First-principles data

* amorphous Al3O3N, interstitial N, mean over sites: HSE (remark: this method failed its lab check in oxides; a learned potential made the glass) (3−/−) level relative to the valence band maximum 3.02 eV, (3−/−) level's depth below the conduction band minimum 1.55 eV, (3−/0) level relative to the valence band maximum 2.78 eV, (3−/0) level's depth below the conduction band minimum 1.79 eV
* TiO2 glass, Y_Ti, mean over sites: r²SCAN (remark: the same calculation in HSE06 failed its lab check; a learned potential made the glass) acceptor ionization energy (−/0) 0.45 eV
* Zr2Al2O7 glass, Zr_Al, mean over sites: HSE (remark: this method failed its lab check; a learned potential made the glass) (0/+) level relative to the valence band maximum 4.45 eV, donor ionization energy (0/+) 0.82 eV, acceptor ionization energy (−/0) 4.31 eV, (−/0) level's depth below the conduction band minimum 0.96 eV, (−/+) level relative to the valence band maximum 4.38 eV, (−/+) level's depth below the conduction band minimum 0.89 eV
* Si4N2O5 glass, Ge_Si, mean over sites: HSE (remark: this method failed its lab check in oxides; a learned potential made the glass; HSE06 spreads holes too much in silica) acceptor ionization energy (−/0) 4.31 eV, (−/0) level's depth below the conduction band minimum 1.15 eV, (2−/−) level relative to the valence band maximum 3.91 eV, (2−/−) level's depth below the conduction band minimum 1.55 eV, (2−/0) level relative to the valence band maximum 4.11 eV, (2−/0) level's depth below the conduction band minimum 1.35 eV
* Ga2O3 glass, H_i, mean over sites: r²SCAN (remark: the same calculation in HSE06 failed its lab check; a learned potential made the glass) (−/+) level relative to the valence band maximum 2.93 eV
* La2O3 glass, H_O, mean over sites: r²SCAN (remark: the same calculation in HSE06 failed its lab check; a learned potential made the glass) (0/+) level relative to the valence band maximum 3.43 eV, acceptor ionization energy (−/0) 3.30 eV, (−/+) level relative to the valence band maximum 3.37 eV
* La2Si2O7 glass, Gd_La, mean over sites: HSE (remark: this method failed its lab check; a learned potential made the glass; the carrier often lies away from the defect) acceptor ionization energy (−/0) 5.19 eV, (−/0) level's depth below the conduction band minimum 0.65 eV
* La2Hf2O7 glass, C_O, mean over sites: r²SCAN (remark: the same calculation in HSE06 failed its lab check; a learned potential made the glass) (2−/+) level relative to the valence band maximum 2.64 eV